formula, symmetry, case, theory, remark, computed electronic band gap [eV]
GaIn3Te2Se2, P3m1, "biaxial ε∥ = +0.8%, (0001) plane", HSE06@PBE, doubtful: a single step from semilocal orbitals may not be sound here, 0.3
iridium triantimonide, Im-3, "ε = -2.4% along [111], all other strain components zero", DFT-PBEsol, -, 0.2